Computed values

Compound; Symmetry; Functional; Resistivity × MFP, worst axis [×10⁻¹⁶ Ω m²]
Ta3NbSn; C2/c, no. 15; r2SCAN; 27.9